Calculated properties

## wurtzite gallium nitride [P63mc, no. 186], manganese-beryllium pair (Mn_Ga–Be_i), charge +1, spin 5/2, about Cs symmetry, nucleus: Ga with 4 N at 1.90 to 1.96 Å, 3.0 Å from the atom with the most spin, mean of 2 alike
hybrid DFT (HSE06) results
C_Q(⁶⁹Ga): 9.34 MHz
η_Q: 0.55
Voronoi atomic spin population ρ: 0.013 electrons
s contribution to the site's PAW-sphere spin magnetisation: 0.002 electrons
p-orbital spin population in the atom's PAW sphere: 0.003 electrons
d-orbital spin population in the atom's PAW sphere: 0.004 electrons

## beta-gallium oxide, indium-vacancy pair (In_Ga–V_Ga), charge -2, spin 1/2, on the Ga site with 4 O at a mean 1.84 Å and the Ga site with 6 O at a mean 2.00 Å, about Cs symmetry, nucleus: Ga with 6 O at 1.87 to 2.19 Å, part of the defect, 6.53 Å from the atom with the most spin
DD-PBE0 on HSE06 geometries results
C_Q(⁶⁹Ga): -37.1 MHz
Voronoi atomic spin population ρ: 0.000 electrons

## HZO [Pc, no. 7], gallium-nitrogen pair (Ga_Hf–N_O), polar orthorhombic phase, Hf and Zr in alternate (001) planes, charge +1, spin 1/2, on the O site with 2 Hf and 1 Zr at a mean 2.11 Å, about C1 symmetry, nucleus: Ga with 4 O at 1.86 to 2.15 Å and 1 N at 1.92 Å, part of the defect, 1.92 Å from the atom with the most spin
r2SCAN on HSE06 geometries results
C_Q(⁶⁹Ga): -42.6 MHz
Voronoi atomic spin population ρ: -0.007 electrons

## IGZO [P2/m, no. 10], lithium-magnesium pair (Li_Zn–Mg_Zn), Ga and Zn ordered in rows, charge 0, spin 1/2, about C1 symmetry, nucleus: Ga with 5 O at 1.87 to 2.11 Å, 1.91 Å from the atom with the most spin
DD-PBE0 on HSE06 geometries results
remark: the sign means little, as η is near 1
C_Q(⁶⁹Ga): -13.0 MHz

## cubic indium oxide, gallium-nitrogen pair (Ga_In–N_O), charge +2, spin 1/2, on the In site with 6 O at a mean 2.19 Å, about C1 symmetry, nucleus: Ga with 4 O at 1.91 to 2.05 Å and 1 N at 1.92 Å, part of the defect, 1.92 Å from the atom with the most spin
DD-PBE0 on HSE06 geometries results
C_Q(⁶⁹Ga): 17.1 MHz
Voronoi atomic spin population ρ: -0.001 electrons